Stillinger-Weber (force field) predicts that CdHgZnSe₃ in P3m1 has a shear modulus (Hill average) of 24.88 GPa, a Young's modulus (Hill average) of 65.17 GPa, an elastic constant C11 of 100.3 GPa, an elastic constant C12 of 42.14 GPa, an elastic constant C13 of 35.27 GPa and an elastic constant C33 of 89.50 GPa.

DFT (PBE) predicts that 6H-ZnS has a shear modulus (Hill average) of 33.15 GPa, a Young's modulus (Hill average) of 85.80 GPa, an elastic constant C11 of 116.8 GPa, an elastic constant C12 of 51.92 GPa and an elastic constant C13 of 38.76 GPa. Experiment gives ZnS (phase not stated) a Young's modulus of 74.5 GPa. Experiment gives ZnS (β, F-43m) a shear modulus of 31.8 GPa (polycrystal).

DFT (PBEsol) predicts that CuAu-ordered Ga2AsP in P-4m2 has a shear modulus (Hill average) of 48.02 GPa, a Young's modulus (Hill average) of 119.2 GPa, an elastic constant C11 of 150.2 GPa, an elastic constant C12 of 26.61 GPa and an elastic constant C13 of 54.38 GPa.

MACE-MPA-0 (machine-learned potential) gives antiperovskite Ti₃InC a shear modulus (Hill average) of 76.57 GPa, a Young's modulus (Hill average) of 190.1 GPa, an elastic constant C11 of 210.3 GPa, an elastic constant C12 of 78.57 GPa, an elastic constant C44 of 84.67 GPa and a Poisson's ratio (Hill average) of 0.241.